Calculated properties

Ag3Al2InSe6 in No. 82, Zn substituting for Al (site 3 of 3), 1 in 4 by r2SCAN+rVV10 (remark: doubtful: it includes the strain energy of another functional's geometry) → substitution energy 1.61 eV